Calculated properties

Task: estimate the r²SCAN-D4//ωB97X-D3(BJ) result for the gas-phase ion-pair formation e⁻ + GaF3(SMe2) → GaF2(SMe2)⁺ + F⁻ + e⁻ (remark: not checked against measurements).
Answer: thermodynamic threshold (T = 0 K) 9.08 eV

Task: estimate the r²SCAN+rVV10 result for a shorted capacitor of wurtzite AlN (0001) between W(110) electrodes (8 cation planes thick, bcc W strained to fit the film, abrupt single-domain model, polarized from bottom to top, with one N moved from the film's outermost layer into the electrode at the top interface, one per 42 Å², neutral cell, planes counted from the interface that the polarization points away from) (remark: not checked against measurements).
Answer: Fermi-level density of states of cation layer 1 0.012 per eV per cation, Fermi-level density of states of cation layer 2 0.0010 per eV per cation, Fermi-level density of states of cation layer 3 0.00011 per eV per cation, Fermi-level density of states of cation layer 4 2.2e-05 per eV per cation, Fermi-level density of states of cation layer 5 6e-05 per eV per cation and Fermi-level density of states of cation layer 6 0.00078 per eV per cation

Q: What does CCSD(T)//ωB97X-D3(BJ) give for the reaction SiH2Br(g) + e⁻ → SiH2⁺(g) + Br(g) + 2e⁻ (remark: not checked against measurements)?
A: The thermodynamic threshold (T = 0 K) is 12.03 eV.

Q: What does r2SCAN give for a tungsten dopant on a tin site in tetragonal rutile SnO2 (q = +2)?
A: The W displacement from the ideal lattice site is 0.00 Å.

Q: What does r²SCAN+rVV10//rev-vdW-DF2 give for Co(tmeda)(CH3)Cl adsorbed on Co(0001) (tmeda: tetramethylethylenediamine) (remark: the same calculation in rev-vdW-DF2 missed its lab check; its magnetic state may differ from rev-vdW-DF2's; some starts fell apart, so it may be short-lived)?
A: The ΔE_f (vs. Co(s), CH4(g), NH3(g), HCl(g), H2(g)) is 5.50 eV.

Task: estimate the r²SCAN+rVV10 result for planar-constrained hexagonal h-GaN with 50% of the cations replaced by Sc (epitaxial constraint: wurtzite-phase (0001), biaxial strain +3%, single quasirandom configuration, Ga24Sc24N48).
Answer: average AIM (Bader) charge of Ga 1.66 e, average AIM (Bader) charge of Sc 1.89 e and average AIM (Bader) charge of N -1.77 e

Q: What does optB88-vdW//rev-vdW-DF2 give for the surface reaction CHCHCHCHC(ads) + O(ads) → CHCCHCHC(ads) + OH(ads) on Ru(10-11) (remark: the same calculation in rev-vdW-DF2 missed its lab check)?
A: The activation barrier with respect to the separately adsorbed reactants is 1.73 eV.

Task: estimate the HSE06 on r²SCAN geometries result for the 12 Zn atoms in gallium zinc oxide (amorphous, 5 Ga per 1 Zn) (defect-free, melt-quenched sample 2) (remark: such values missed their lab check; a learned potential made the glass).
Answer: ⁶⁷Zn C_Q magnitude averaged over all sites 23.5 MHz, mean abs(C_Q) of ⁶⁷Zn (8 sites, Zn–O CN = 4) 25.8 MHz and mean abs(C_Q) of ⁶⁷Zn (4 sites, Zn–O CN = 5) 19.0 MHz

Q: What does ωB97M-V//ωB97X-D3(BJ) give for the gas-phase ion-pair formation e⁻ + GeMe3(OSiH3) → GeMe3⁺ + SiH3O⁻ + e⁻ (remark: not checked against measurements)?
A: The thermodynamic threshold (T = 0 K) is 7.86 eV.

Q: What does r2SCAN give for B on Si's site next to interstitial F in diamond cubic Si (Fd-3m) (charge 0, C1 but nearly Cs symmetry, local vibrational mode: the 3rd highest of 4)?
A: The Δω_harm (¹¹B→¹⁰B at defect B) is 23.4 cm-1.

Task: estimate the r2SCAN result for B diffusion in bulk bcc W (remark: this method missed its lab check).
Answer: relative energy of substitutional B, referenced to the most stable B state there 0.60 eV and relative stability of the B interstitial (energy above the lowest-energy B state there) 0.00 eV

Q: What does HISS give for N on O's site in amorphous Ga2O3 (at an O site originally bonded to Ga at 1.86 Å, Ga at 1.90 Å, Ga at 1.92 Å) (remark: a learned potential made the glass; not checked against measurements, and a related check on crystals missed; a single hole may be bound too weakly; one site in one model)?
A: The transition level ε(1+/0) measured down from the CBM is 1.79 eV, the transition level ε(0/1-) measured down from the CBM is 1.86 eV, the transition level ε(1+/0) measured from the VBM is 2.54 eV and the transition level ε(0/1-) measured from the VBM is 2.47 eV.

Q: What does r²SCAN+rVV10 with PBEsol's Born charges and ε∞ give for BaTiO3 perovskite with 2 La on Ba sites and 1 barium vacancy per 8 f.u. (lowest-energy ordering found, stress-free Cm structure, pseudocubic setting with a ≤ b ≤ c, clamped single-domain response at 0 K) (remark: this method missed its lab check; functionals disagree over twofold along one direction; functionals disagree on how polar it is; the cell is polar, so this may be a frozen ferroelectric's response)?
A: The mean static dielectric constant ε_0 is 142, the static dielectric constant ε_0 in the a direction is 194, the ε_b(0) is 116 and the total (ionic + electronic) dielectric constant in the c direction is 116.

Q: What does PBEsol (partly with r²SCAN force constants) + T-matrix and Boltzmann transport give for B on Si's site in 3C-SiC (F-43m) (charge -1, no free-carrier scattering, 1e20 defects/cm³) (remark: the same calculation in r2SCAN missed its lab check on dopants that give free carriers)?
A: The mode-averaged phonon scattering rate at 2 THz due solely to defect-induced mass disorder is 0.028 ns⁻¹, the mode-averaged phonon scattering rate at 3 THz due solely to defect-induced mass disorder is 0.14 ns⁻¹, the mode-averaged phonon scattering rate at 4 THz due solely to defect-induced mass disorder is 0.47 ns⁻¹, the mode-averaged phonon scattering rate at 6 THz due solely to defect-induced mass disorder is 2.5 ns⁻¹, the mode-averaged phonon scattering rate at 8 THz due solely to defect-induced mass disorder is 11 ns⁻¹ and the mode-averaged phonon scattering rate at 12 THz due solely to defect-induced mass disorder is 70 ns⁻¹.

Q: What does ωB97M-V//ωB97X-D3(BJ) give for gaseous Ta(NH2)4 (name: tetraamidotantalum) (remark: not checked against measurements)?
A: The VIE is 5.70 eV and the adiabatic ionization potential is 5.03 eV.

Task: estimate the LC-ωPBE-D3(BJ)/SMD//B3LYP-D4 result for the reaction of PO(OH)2-OPO(OH)2 (phosphosilicate glass model cluster) with HF in water to break the P–O bond (3 additional explicit water molecules, 1 M etchant, associative mechanism) (remark: this method missed its lab check; in ωB97M-V/SMD it lies below a neighboring minimum, so is no barrier from that side).
Answer: ΔG(separated reactants → TS2) at 25 °C (H transfer) 29.5 kJ/mol

Q: What does r²SCAN+rVV10//rev-vdW-DF2 give for the dissociation of adsorbed CF3 into adsorbed CF2 and F on Mo(110) (remark: not checked against measurements)?
A: The Δ_rE for separately adsorbed species is -1.08 eV.

Q: What does HSE06 (relaxed in HSE06) give for the fluorine-on-oxygen substitutional defect in amorphous indium-gallium-zinc oxide (In:Ga:Zn molar ratio of 3:1:2) (O site originally coordinated by two Zn at 1.93 and 1.94 Å and one In at 2.05 Å) (remark: a learned potential made the glass; not checked against measurements; one site in one model)?
A: The transition level ε(1+/1-) measured down from the CBM is -0.88 eV.

Q: What does r²SCAN+rVV10 give for Si_Hf–V_O complex at the 180° (010) domain wall in orthorhombic Pca2_1 HfO2 (wall: locally Pbca with tetragonal pattern reversed and polar layers in register, charge: 0, defect positions: (0, 0, 0) and (0.25, -0.25, 0.25) in nonpolar parent cell, site: O (CN 3), wall area per complex: 53 Å²) (remark: not checked against measurements)?
A: The binding energy of the defect to the domain wall, positive for attraction is -0.022 eV and the unsigned energy difference of the defect between the two domains is 0.000 eV.

Task: estimate the PBE0-D3(BJ)//ωB97X-D3(BJ) result for the gas-phase dissociation RhCp2 → RhCp + Cp (remark: not checked against measurements).
Answer: dissociation energy at 0 K 3.72 eV

Q: What does HSE06-D3//r²SCAN+rVV10 give for O3 adsorbed on bare rutile TiO2(110) (coverage 0.87 per nm², intact) (remark: the gap nearly closes, so it's sensitive to the cell and method; depends on the slab's thickness)?
A: The E_ads (negative for stable adsorption) is -0.45 eV.

Q: What does rev-vdW-DF2 give for single-atom H adsorbate on the Rh(111) facet?
A: The net Bader charge of the adsorbate is -0.17 e, the ΔΦ upon adsorption (1 adsorbate per 1.01 nm²) is 0.01 eV and the harmonic ν_max of the adsorbate is 1079 cm-1.

Task: estimate the PBEsol on HSE06 geometries result for a platinum dopant on a gallium site in InGaZnO4 (P2/m, no. 10) (Ga and Zn ordered in rows, charge +2, spin 1/2, about C1 symmetry, nucleus: Ga with 5 O at 1.85 to 2.17 Å, 3.42 Å from the atom with the most spin) (remark: the isotropic part lacks core polarization).
Answer: isotropic hf interaction constant a of ⁶⁹Ga 35.5 MHz and dipolar hyperfine coupling T(⁶⁹Ga) (A∥ = A_iso + 2T) 5.70 MHz

Task: estimate the RPBE result for an N dangling bond (backed by three Ga) near the interface of SiO2 on the polar faces of Al0.25Ga0.75N (0.9 Å into the Al0.25Ga0.75N from interface 2, the N face, (000-1), of Al0.25Ga0.75N against SiO2, total charge 0, reaction: N• + H2 → N-H + H) (remark: one path at one site in one model; a route with other bond changes is lower; a higher saddle may be missing; not checked against measurements).
Answer: energy barrier from the initial state to the transition state 1.34 eV and barrier height for the reverse reaction 1.50 eV

Q: What does PBEsol on r²SCAN geometries give for interstitial Sn in amorphous Cu50Ta50 (atom relaxed after insertion at the largest voids, unweighted mean over sites) (remark: not checked against measurements; a learned potential made the glass)?
A: The solution energy referenced to bulk Sn is 0.57 eV.

Task: estimate the r2SCAN result for an O atom (bonded to 4 In; 3.23 Å from the defect) at an O vacancy holding two H (charge 0; as two H on metals; the missing O was bonded to 4 In; nearest metals In at 2.0 Å, In at 2.2 Å, In at 2.3 Å, In at 2.6 Å and In at 3.7 Å) in am-In2O3 (remark: such values missed their lab check; a learned potential made the glass).
Answer: oxygen-17 quadrupolar coupling C_Q -2.78 MHz and quadrupole asymmetry parameter η 0.82

Task: estimate the ωB97X-D3(BJ) result for gaseous InH2(NEtMe)⁻ (doublet, anion of: (ethylmethylamido)dihydridoindium).
Answer: Hirshfeld charge on In -0.04 e, Hirshfeld net atomic charge of each hydrogen atom bonded only to the central indium atom -0.22 e, q_Hirshfeld(NEtMe) -0.52 e, Hirshfeld spin population ρ_spin(In) 0.74, Hirshfeld atomic spin population of each lone hydrogen atom on the central indium 0.07 and Hirshfeld ρ_spin(NEtMe) 0.13

Q: What does LAK on r²SCAN geometries give for a Zn atom (bonded to 4 O at 1.92 to 2.01 Å) in amorphous mixed oxide of indium, gallium and zinc in the atomic proportions 5:1:3 (defect-free, melt-quenched sample 1) (remark: such values missed their lab check; a learned potential made the glass; the sign means little, as η is near 1)?
A: The ⁶⁷Zn quadrupole coupling constant (C_Q) is 16.4 MHz.

Q: What does r2SCAN give for an In atom (bonded to 5 O; to 6 O without the defect; 3.01 Å from the defect) at an O vacancy holding one H (charge +1; as H on metal; the missing O was bonded to 1 In and 3 Zn; nearest metals Zn at 2.0 Å, Zn at 2.1 Å, Zn at 2.4 Å, In at 2.5 Å and In at 3.0 Å) in amorphous mixed oxide of indium, gallium and zinc in the atomic proportions 3:1:1 (remark: such values missed their lab check, which had only other elements; a learned potential made the glass; the sign means little, as η is near 1)?
A: The nuclear quadrupole interaction constant C_Q(¹¹⁵In) is -234 MHz and the quadrupole asymmetry parameter η is 0.95.

Q: What does r²SCAN+rVV10 give for initially bare CoSi2(111), ending in a Si-Co-Si trilayer, after adsorbing 12.8 H per nm² (1.10 nm² supercell)?
A: The mean Bader charge (added H bonded to 1 Co and 1 Si) is -0.47 e, the mean H-Co bond length (added H bonded to 1 Co and 1 Si) is 1.596 Å and the mean H-Si bond length (added H bonded to 1 Co and 1 Si) is 1.698 Å.

Q: What does PBE0-D3(BJ)//ωB97X-D3(BJ) give for an intermediate in the gas-phase ligand-exchange reaction MoF6 + BCl3 → MoClF5 + BCl2F (singlet spin state, old bonds retained alongside the new) (remark: not checked against measurements)?
A: The enthalpy minus the summed enthalpies of the isolated reactants, all at 298 K is 43.0 kJ/mol.

Task: estimate the ωB97M-V/SMD//B3LYP-D4 result for Si–Br bond cleavage in SiH3-Br by HF2⁻ in aqueous solution (3 additional explicit water molecules, 1 M etchant, associative mechanism) (remark: this method missed its lab check).
Answer: electronic energy of the reactant complex relative to the isolated reactants -14.0 kJ/mol, electronic energy of the adduct intermediate relative to the separated reactants -81.7 kJ/mol and electronic energy of the exit-channel complex relative to the separated-reactant asymptote -98.7 kJ/mol